First-principles data

Compound & Symmetry & Case & Theory & Remark & ω_max(Γ) [1/cm] \\
\hline
GaIn2P3 & P3m1, #156 & - & DFT-PBEsol & without LO-TO splitting & 357 \\
half-Heusler YNiBi & F-43m & +3% biaxial strain in the (001) plane, other dimensions held & r2SCAN+rVV10 & without LO-TO splitting & 173 \\